DFT results

The (100) surface of TaAlB (space group Cmcm) (6.6 Å film) was studied in HISS (remark: doubtful: it includes the strain energy of another functional's geometry), where its surface formation energy equals 3.23 J/m².
The (010) face of Zn₃Hg₂Se₄Te (space group No. 160) (film 4.2 angstroms in thickness) was studied in MS-B86bl (remark: doubtful: it includes the strain energy of another functional's geometry), where its surface formation energy equals 0.07 J/m².
Within SevenNet-0 (machine-learned potential), the (110) surface of TmHg (space group Pm-3m) (7.8 Å film) is found to have a surface formation energy of 0.67 J/m².
Within r²SCAN, the (0001) face of rhombohedral nickel subselenide (film 19.0 angstroms in thickness) is found to have a surface formation energy of 1.31 J/m².